gaseous AlCpMe2⁺ (doublet, cation of: (cyclopentadienyl)dimethylaluminium) was studied in ωB97X-D3(BJ), where its minimum Hirshfeld spin population on a single methyl ligand equals 0.15 and its highest Hirshfeld spin population on one methyl ligand equals 0.65. Within ωB97X-D3(BJ), gaseous GeHMe3⁺ (doublet, cation of: trimethylgermane) is found to have a minimum Hirshfeld spin population on a single methyl ligand of 0.04 and a highest Hirshfeld spin population on one methyl ligand of 0.70.